First-principles data

Compound	Symmetry	Case	Method	Remark	Result	experiment
PbCdBr4	P2/m	neutral Pb vacancy, 24-atom cell	rev-vdW-DF2	doubtful: the moment doesn't fit the electron count, so bands are partly filled on this k-mesh	net magnetic moment of the simulation cell (spin only) 0.644 Bohr magnetons; largest local spin magnetic moment μ_spin 0.045 Bohr magnetons	-
Al3As2Bi	I-4m2, tetragonal	-	PBEsol	-	cell volume per atom 25.6 Å³/atom	-
rhombohedral Al4C3	R-3m	(11-20) surface, 5.0 Å film	PBEsol	-	electron affinity (EA) 4.46 eV	-
MgZnO2	Cm, monoclinic	neutral V_{O} defect (site 3 of 8), 32-atom cell	HSE06	-	calculated max. energy gap near EF 2.595 eV; calculated energy of the lowest unoccupied state relative to the highest occupied state 2.595 eV	Mg0.5Zn0.5O (alloy): band gap 4.5 eV (film, metastable solid solution)